Simulation summary

gas-phase protolysis Pt(MeCp)(CH3)2(OH) + H2O → Pt(MeCp)(CH3)(OH)2 + CH4 / PBE0-D3(BJ)//ωB97X-D3(BJ) (remark: the same calculation in ωB97M-V missed its lab check on transition metals' reaction enthalpies) / reaction enthalpy ΔHr (298 K) 29.1 kJ mol⁻¹
Ti adatom on Mo(211) / RPBE (remark: the same calculation in r2SCAN+rVV10 missed its lab check on barriers) / adatom migration barrier for hopping in the most favorable direction 0.396 eV / activation energy for adatom hopping in the second easiest direction 2.047 eV / adatom–substrate atom exchange barrier 1.243 eV
bare Cu(111), one impact of a neutral 5 eV Cl atom, incident along the normal, on a line that passes 0.71 Å from Cu at the top and 1.90 Å from Cu at the top, slab at 0 K, at the moment of the greatest force on the projectile / r2SCAN molecular dynamics (remark: the total energy wasn't well conserved; one trajectory, not a mean) / kinetic energy of the projectile 2.31 eV
aqueous cleavage of the Zn-O bond of Zn(OH)(H2O)2-OSn(OH)3 (a cluster model of an oxide of In, Ga, Zn or Sn, such as IGZO or ITO) by H2O2 (keeping its O-O bond), 3 further explicit waters, etchant at 1 mol/L, a path on which the metal first binds the new group / ωB97M-V/SMD//B3LYP-D4 (remark: this method missed its lab check; includes the metal's uptake of water; the metal may hold too few waters; forms with a further bridge, which can be much lower, were left out) / Gibbs free energy of the reactant complex relative to the separated reactants at 25 °C -102.0 kJ mol⁻¹ / Gibbs free energy change at 25 °C from the separated reactants to transition state 1 (Zn-O bond-forming step) -83.1 kJ mol⁻¹ / G_rel of the 1st intermediate (intact bond, new metal-bound group other than H2O, T = 25 °C, referenced to separated reactants) -93.7 kJ mol⁻¹ / G_rel of intermediate 2 after coordination of a new non-water ligand to the metal and before bond cleavage (25 °C, reference: separated reactants) -92.1 kJ mol⁻¹ / relative Gibbs energy of TS3 (Zn-O scission, 25 °C, separated reactants = 0) -66.3 kJ mol⁻¹ / relative Gibbs energy of the post-reaction complex (25 °C, separated reactants as zero) -73.2 kJ mol⁻¹
La-doped polar orthorhombic Hf0.25Zr0.75O2 (Pca2₁) with La on 12.5% of cation sites and charge-compensating vacancies on 3.12% of O sites, stress-free, one quasi-random Zr21Hf7La4O62 cell, single domain, axis 1 the long one and 3 along the polarization as counted from fluorite / r2SCAN+rVV10 (remark: not checked against measurements; the polar phase is strongly distorted) / piezoelectric modulus d33 -1.0 pm/V / piezoelectric modulus d31 0.3 pm/V / piezoelectric modulus d32 -1.7 pm/V / piezoelectric modulus d15 2.0 pm/V / piezoelectric modulus d24 9.1 pm/V / clamped-film piezoelectric coefficient d33,f along c -1.53 pm/V
reaction Ti(CH3)2Cp2* → Ti(CH3)2(Cp)* + (Cp)* on Si/Ti-terminated C54-TiSi2(131) (axes a < b < c) / rev-vdW-DF2 (remark: this method missed its lab check; only an estimate, as no saddle converged) / transition-state energy relative to the adsorbed reactant 1.27 eV / energy of the activated complex relative to the reactant in the gas phase -0.60 eV
aqueous reaction of water with the SiBN model cluster SiF3-NHBH2 that breaks the Si–N bond, 3 further explicit waters, in pure water, an alternative to the lowest path found, associative path / ωB97M-V/SMD//B3LYP-D4 (remark: this method missed its lab check; rough, as a constrained structure stands in for a saddle; a structure keeps a stray imaginary mode; ωB97M-V's Si-N barriers are far below those from measured etch rates) / ΔG‡(25 °C, largest rise from reactants or any earlier minimum) 52.0 kJ mol⁻¹
3C-SiC (F-43m), B on Si's site next to C on Si's site, 3C polytype, charge 0, spin 1/2, about Cs symmetry, nucleus: C with 4 C at 1.57 to 1.68 Å, part of the defect, 1.57 Å from the atom with the most spin / HSE06 / isotropic ¹³C hyperfine coupling constant -23.8 MHz / dipolar ¹³C hyperfine coupling constant T (A∥ = a_iso + 2T) 0.69 MHz / N↑ − N↓ in the atom's Voronoi cell -0.009 electrons / s-orbital spin population in the atom's PAW sphere -0.004 electrons / l = 1 component of the spin population in the atom's PAW sphere -0.015 electrons
Al(CH3CH(CH2)CH3)Br2 adsorbed on Al-terminated D023-ZrAl3(110) / detailed balance with unit sticking on r2SCAN+rVV10//rev-vdW-DF2 (remark: the same calculation in rev-vdW-DF2 missed its lab check on binding energies) / log₁₀ of the desorption rate coefficient in s⁻¹ at 200 °C -5.5 / log₁₀ of the desorption rate coefficient in s⁻¹ at 300 °C -1.4 / log₁₀ of the desorption rate coefficient in s⁻¹ at 400 °C 1.4
isolated Pt(ads) at step B (triangular microfacet) of Mg(0001) / PBEsol (remark: the adatom is metastable, as it's lower once it enters or rearranges the surface) / energy at the lower step edge relative to the terrace -1.133 eV
aqueous conversion of [MoOF(OH)3(H2O)]⁻ (distorted octahedral, doublet) to [MoOF(OH)3]⁻ (square pyramidal, doublet), balanced by liquid water / ωB97M-V/SMD//B3LYP-D4 with no outer waters (remark: not checked against measurements) / standard ΔG at 25 °C -15.4 kJ mol⁻¹
a-InGaZnO4 (6.9 OH/nm²), reaction O-SiMe2(NMe2)* + H2O → O-SiMe2(OH)* + HNMe2 (co-reactant's ligand exchange; following O-H* + SiMe2(NMe2)2 → O-SiMe2(NMe2)* + HNMe2; the grafted Si is bonded to one O of the surface), 1.16 nm² cell / transition-state theory on rev-vdW-DF2//r2SCAN+rVV10 (remark: r2SCAN+rVV10 missed its lab check on barriers; a higher saddle may lie on the way; one patch of a glass that a learned potential made) / log10 of the rate constant of crossing the barrier from an intermediate in s⁻¹, 300 °C 4.1 / log10 of the rate constant of crossing the barrier from an intermediate in s⁻¹, 400 °C 5.3
(-111) surface of monoclinic ZrO2, hydroxylated with 4.5 bridging OH per nm², reaction O-H* + Ti(OiPr)4 → O-Ti(OiPr)3* + iPrOH (first ligand exchange), 1.33 nm² cell / r2SCAN+rVV10 (remark: charges from the smooth valence density) / Bader charge QB (reacting H, TS) 0.65 e / Bader charge QB (reacting Ti, TS) 2.32 e
amorphous Ta2O5 with 4.7 OH per nm², band of the Ta-O stretch of OH bonded to Ta (the lower in wavenumber of 2 such; one mode per cell), 1.3 nm² cell / PBEsol (remark: not checked against measurements; one small patch, and a learned potential made the glass; less sure, as it couples to atoms that were held; rough, from few k-points) / integrated IR absorption intensity per cell, summed over both in-plane polarisations 30 km/mol
regular As–As bond with a single additional H atom, near the Al2O3/As-terminated In0.5Ga0.5As(001) interface, 1.2 Å into the In0.5Ga0.5As from interface 2, the lower As-terminated (001) face of In0.5Ga0.5As against Al2O3 / TASK (remark: one site in one model; the passivant doesn't stay bonded at the defect; includes a wider rearrangement of the stack; the same calculation in HSE06 missed its lab check) / trap energy ET − EV for the +1/-1 transition, with respect to the In0.5Ga0.5As valence band 0.43 eV
gaseous TaCl3(NEtMe), name: trichloro(ethylmethylamido)tantalum / binary-encounter-Bethe (BEB) theory on G0W0 levels//ωB97X-D3(BJ) (remark: not checked against measurements) / total cross section for ionization by electron impact at 8 eV 0.155 Å² / total cross section for ionization by electron impact at 10 eV 0.469 Å² / total cross section for ionization by electron impact at 12 eV 1.09 Å² / total cross section for ionization by electron impact at 15 eV 4.31 Å² / total cross section for ionization by electron impact at 20 eV 10.5 Å² / total cross section for ionization by electron impact at 30 eV 18.9 Å²
gas-phase abstraction Al(N(CH3)2)3 + H → Al(CH3NCH2)(N(CH3)2)2 + H2 / PW6B95-D3(BJ)//ωB97X-D3(BJ) / reaction enthalpy ΔHr (298 K) -59.5 kJ mol⁻¹
amorphous In-Ga-Zn oxide (In:Ga:Zn = 2:1:3), In atom (neighbours O at 2.18, 2.22, 2.22, 2.25 and 2.44 Å; H at 1.79 Å; nearest metal Zn at 3.00 Å; 1.79 Å from the defect) at an O vacancy holding one H (charge -1; as H on metal; the missing O was bonded to 3 In; nearest metals In at 2.1 Å, In at 2.6 Å, In at 2.6 Å, Ga at 2.6 Å and Ga at 3.1 Å) / LAK on r2SCAN geometries (remark: such values missed their lab check, which had only other elements; a learned potential made the glass; the structure isn't a minimum in HSE06; it may ionize in a larger cell; metals trap two of the electrons, and in HSE06 such forms are almost never as stable as charge +1) / ¹¹⁵In C_Q -307 MHz / asymmetry parameter η of the electric field gradient tensor 0.53
gaseous Ti(OMe)4(OH2), name: aquatetramethoxotitanium / binary-encounter-Bethe (BEB) theory on G0W0 levels//ωB97X-D3(BJ) (remark: not checked against measurements) / peak total electron-impact ionisation cross-section 26.4 Å² / electron energy at which the ionization cross section peaks 83 eV
Rh(CH2CHCHCH2)Cp adsorbed on Rh(111) precovered with 10.2 O per nm², 1.57 nm² cell / r2SCAN+rVV10//rev-vdW-DF2 (remark: the same calculation in rev-vdW-DF2 missed its lab check on clean surfaces; the slab's lower magnetic state isn't used) / formation energy (against Rh(CH2CHCHCH2)Cp(g)) -2.44 eV / adsorption energy difference from the bare surface (positive if weaker) 0.85 eV
amorphous In-Ga-Zn oxide (In:Ga:Zn = 3:2:1), O atom (of a hydroxyl; neighbours In at 2.16 Å (which has 6 O), In at 2.30 Å (5 O), In at 2.37 Å (6 O); H at 0.979 Å; 0.98 Å from the defect) at interstitial H (charge +1; as a hydroxyl; nearest metals In at 2.5 Å, In at 2.5 Å, In at 2.6 Å, In at 3.1 Å and Ga at 3.3 Å) / LAK ΔSCF on r2SCAN geometries (remark: a learned potential made the glass; without the cell's charged background, about 0.2 eV higher per unit of positive charge) / ΔBE(O 1s) relative to the O mean in the defect-free film 1.54 eV
CoAl (No. 221), in shear on (123) along [11-1], other stresses relaxed / r2SCAN / small-strain shear modulus 125 GPa
β-Si3N4(0001) (6.0 NH2/nm², 6.0 NH/nm²), C atom (in C4H10O2Sb; bonded to 2 H, O and C; one of 2 alike) of the adsorbed product of the step N-H* + Sb(OEt)3 → N-Sb(OEt)2* + EtOH, coverage 0.67 per nm² / HSE06 ΔSCF on r2SCAN+rVV10 geometries (remark: not checked against measurements; the product may have lower forms; less sure, as electrons probably drifted into a level that the hole pulls down) / core-level C 1s binding-energy shift (relative to C bonded to 2 H, O and C in gaseous Sb(OEt)3) -1.71 eV
S-substituted monoclinic HfO2(-111) (5.3 S/nm² on O sites, starting from the bare surface), recoil ejection of HfS3 from the surface, kick along the outward normal to the group HfS3 as a whole with ligands that it shared with its neighbours, which has 3 Hf-O and 5 S-Hf bonds to the surface and whose Hf lies 1.44 Å below the highest atom, 1.31 nm² cell at 0 K, one trajectory after a recoil of 17.5 eV, the departing fragment being the kicked atoms with any ligands that hung on them, less any that have broken away / r2SCAN molecular dynamics / local magnetic moment of the ejected fragment (atomic spheres) at 15.54 fs 0.00 μB / local magnetic moment of the ejected fragment (atomic spheres) at 34.06 fs 0.00 μB / local magnetic moment of the ejected fragment (atomic spheres) at 53.74 fs 0.00 μB / local magnetic moment of the ejected fragment (atomic spheres) at 77.72 fs 0.00 μB / local magnetic moment of the ejected fragment (atomic spheres) at 107.72 fs 0.00 μB / local magnetic moment of the ejected fragment (atomic spheres) at 137.72 fs 0.00 μB